Computed values

AgAlSe₂(101)/Bi₂O₂Se(112) heterointerface by r2SCAN+rVV10 with HSE06 band edges => barrier height for holes going from AgAlSe₂ to Bi₂O₂Se 0.02 eV
P63mc MgTe(10-10) on Pnma GeSe(100) by r2SCAN+rVV10 with HSE06 band edges => barrier height for holes going from MgTe to GeSe -0.80 eV, barrier height for electrons going from GeSe to MgTe 0.98 eV
Fm-3m MgS(100) on I-4 Cu2ZnSnSe4(001) by r2SCAN+rVV10 with HSE06 band edges => barrier height for holes going from MgS to Cu₂ZnSnSe₄ -0.71 eV, barrier height for electrons going from Cu₂ZnSnSe₄ to MgS 2.37 eV
P-3m1 HfS2(0001) on C2/c SrAl4O7(100) by r2SCAN+rVV10 with HSE06 band edges => barrier height for holes going from HfS₂ to SrAl₄O₇ -0.30 eV, barrier height for electrons going from SrAl₄O₇ to HfS₂ -4.04 eV
CaS(100)/Rb₂SnCl₆(110) heterointerface by r2SCAN+rVV10 with HSE06 band edges => barrier height for holes going from CaS to Rb₂SnCl₆ 2.98 eV, barrier height for electrons going from Rb₂SnCl₆ to CaS 2.60 eV
BaTiF₆(11-20)/rhombohedral Ga₂O₃(0001) heterointerface by r2SCAN+rVV10 with HSE06 band edges => barrier height for holes going from BaTiF₆ to Ga₂O₃ -3.45 eV, barrier height for electrons going from Ga₂O₃ to BaTiF₆ -1.44 eV
AlInAs₂(112) [zincblende (110)]/MgSiN₂(100) heterointerface by r2SCAN+rVV10 with HSE06 band edges => barrier height for holes going from AlInAs₂ to MgSiN₂ 1.99 eV, barrier height for electrons going from MgSiN₂ to AlInAs₂ -2.20 eV
AlGaAs₂(112) [zincblende (110)]/ZnSnAs₂(110) heterointerface, coincidence cell 3 by r2SCAN+rVV10 with dielectric-dependent hybrid r2SCAN band edges (remark: not checked against measurements) => barrier height for holes going from AlGaAs₂ to ZnSnAs₂ -0.48 eV, barrier height for electrons going from ZnSnAs₂ to AlGaAs₂ 0.75 eV
TbN(100)/GaSb(110) heterointerface by r2SCAN+rVV10 with HSE06 band edges (remark: 4f levels left out) => barrier height for holes going from TbN to GaSb -0.82 eV, barrier height for electrons going from GaSb to TbN -0.71 eV
AgAlS₂(101)/MgSiAs₂(101) heterointerface, coincidence cell 2 by r2SCAN+rVV10 with dielectric-dependent hybrid r2SCAN band edges (remark: this method missed its lab check) => barrier height for holes going from AgAlS₂ to MgSiAs₂ -0.81 eV, barrier height for electrons going from MgSiAs₂ to AgAlS₂ 1.02 eV
CuAlSe₂(110)/AlGaAs₂(112) [zincblende (110)] heterointerface, coincidence cell 3 by r2SCAN+rVV10 with dielectric-dependent hybrid r2SCAN band edges (remark: not checked against measurements) => barrier height for holes going from CuAlSe₂ to AlGaAs₂ -0.40 eV, barrier height for electrons going from AlGaAs₂ to CuAlSe₂ 0.31 eV
AlAs(110)/CdSiAs₂(110) heterointerface, coincidence cell 3 by r2SCAN+rVV10 with dielectric-dependent hybrid r2SCAN band edges (remark: this method missed its lab check) => barrier height for holes going from AlAs to CdSiAs₂ -0.41 eV, barrier height for electrons going from CdSiAs₂ to AlAs 0.29 eV